DFT results

compound & space group & method & mean atomic volume [Å^3/atom] \\
\hline
ordered Hf2Se0.5S0.5 & Amm2, orthorhombic & DFT (PBEsol) & 19.6 \\